Calculated properties

Compound & System & Method & Remark & Result \\
\hline
pristine tungsten (110) surface & one impact of a neutral 75 eV Ar atom, arriving at 90° to the surface plane, directed at a point 0.1 Å from the highest tungsten atom, line of approach 0.10 Å from top W and 1.48 Å from W 2.1 Å down from the top, target at 0 K, depths beneath the host's outermost atom, negative toward the vacuum & r2SCAN molecular dynamics & one trajectory, not a mean & gain in potential energy (at 673.2 fs) 11.61 eV \\
S-substituted reconstructed clean monoclinic HfO$_{2}$(001), with 2.8 S per nm² on O sites & recoil ejection of S from the surface, outward normal impulse on an outermost sulfur atom bound to the surface via 2 hafnium neighbors, recoil energy 8.662 eV, one trajectory in a 1.06 nm² simulation cell at 0 K & r2SCAN molecular dynamics & - & gain in potential energy (at 7.59 fs) 0.93 eV; gain in potential energy (at 15.97 fs) 2.91 eV; gain in potential energy (at 24.22 fs) 4.63 eV; gain in potential energy (at 36.74 fs) 6.27 eV; gain in potential energy (at 53.17 fs) 7.07 eV; gain in potential energy (at 71.17 fs) 7.52 eV \\
Si(100)-(2×1), with one F on each dimer atom & one impact of a neutral 25 eV Ne atom, incident along the normal, aimed at a point 0.1 Å from the highest Si atom, on a line that passes 0.59 Å from F 1.5 Å above the top and 0.10 Å from Si at the top, slab at 0 K, depths below the host's highest atom, negative above it & r2SCAN molecular dynamics & one trajectory, not a mean & gain in potential energy (at 200.4 fs) 13.25 eV; gain in potential energy (at 407.8 fs) 8.82 eV \\